Simulation summary

When a layer of adsorbed NH₂ on Al-terminated D0₂₃-ZrAl₃(110) (periodic surface cell of 1.47 square nanometres) is calculated with rev-vdW-DF2 (remark: the surface itself rearranges), the eΦ at an adsorbate coverage of 10.2 per nm² is 2.41 eV and the q_Bader per adsorbate (average, 10.2 nm⁻²) is -0.91 e. When an adlayer of atomic Ni on Ni/Si-terminated NiSi(010) (axes b < a < c) (1.16 nm² cell) is calculated with rev-vdW-DF2 (remark: the surface itself rearranges; lies above a mixture of thinner and denser layers in rev-vdW-DF2; may be far too high, as forms that rebuild the surface were set aside), the eΦ at an adsorbate coverage of 13.9 per nm² is 4.78 eV and the q_Bader per adsorbate (average, 13.9 nm⁻²) is -0.21 e. When initially bare Ag(100), after adsorbing 6.0 O per nm² (1.33 nm² cell) is calculated with rev-vdW-DF2//r²SCAN+rVV10 (remark: r2SCAN+rVV10 missed its lab check on level shifts), the electron work function is 5.29 eV and the work-function difference, modified minus unmodified surface is 0.76 eV. We ran rev-vdW-DF2 on C₂H₄ adlayer on the Rh(100) surface (periodic surface cell of 1.16 square nanometres) and found that its eΦ at an adsorbate coverage of 3.4 per nm² is 4.42 eV, its q_Bader per adsorbate (average, 3.4 nm⁻²) is -0.15 e, its eΦ at an adsorbate coverage of 4.3 per nm² is 4.34 eV, its q_Bader per adsorbate (average, 4.3 nm⁻²) is -0.17 e, its eΦ at an adsorbate coverage of 5.2 per nm² is 4.17 eV and its q_Bader per adsorbate (average, 5.2 nm⁻²) is -0.20 e. We ran rev-vdW-DF2//r²SCAN+rVV10 on O-precovered W(110) (θ_O = 0.5 ML, 2×1, threefold hollows) after Cl adsorption to a coverage of 7.1 nm⁻² (in-plane supercell area: 1.13 nm2) (remark: a rebuilt layer, which a real surface needn't reach; r2SCAN+rVV10 missed its lab check on level shifts) and found that its electron work function is 4.89 eV and its work-function difference, modified minus unmodified surface is -0.37 eV. We ran RPBE//r²SCAN+rVV10 on initially bare ZrN(100), after adsorbing 7.2 I per nm² (0.84 nm² cell) and found that its electron work function is 4.79 eV and its work-function difference, modified minus unmodified surface is 2.66 eV. When an isolated 0.42 nm thick (110) slab of PtAl₂ (platinum dialuminide) (space group Fm3̄m, no. 225) (2-layer slab) is calculated with PBEsol on rescaled r²SCAN geometries (remark: this method missed its lab check on elements' work functions), the Φ is 4.51 eV. When a free-standing 1.94 nm diameter [110] nanowire of CoSi2 (space group Fm-3m) (89 atoms per repeat, as Co30Si59) is calculated with PBEsol on rescaled r²SCAN geometries (remark: this method missed its lab check on elements' work functions), the Φ is 4.71 eV. When the reconstructed C54 TiSi₂(001) slab with 15.3 O per nm² adsorbed (in-plane supercell area: 1.57 nm2) is calculated with RPBE//r²SCAN+rVV10 (remark: a rebuilt layer, which a real surface needn't reach), the electron work function is 4.51 eV and the work-function difference, modified minus unmodified surface is 0.21 eV. We ran DFT-PBEsol on an isolated 0.79 nm thick (0001) slab of Co (cobalt) (space group P6₃/mmc, no. 194) (4-atomic-layer slab, ordered O adsorption on the top side at a coverage of 9.6 × 10¹⁴ atoms/cm²) (remark: this method missed its lab check on elements' work functions) and found that its WF (avg. of top and bottom faces) is 5.56 eV. When an isolated 1.18 nm thick (110) slab of HfSi₂ (hafnium disilicide) (space group Cmcm, no. 63) (20 atomic layers, symmetric Si termination, as-cut d_12 = 0.38 Å to the subsurface Si layer) is calculated with RPBE on rescaled r²SCAN geometries (remark: this method missed its lab check on elements' work functions), the Φ is 4.80 eV. When initially bare Au(100), after adsorbing 3.0 F per nm² (1.34 nm² cell) is calculated with RPBE//r²SCAN+rVV10 (remark: r2SCAN+rVV10 missed its lab check on level shifts), the electron work function is 5.84 eV and the work-function difference, modified minus unmodified surface is 0.99 eV.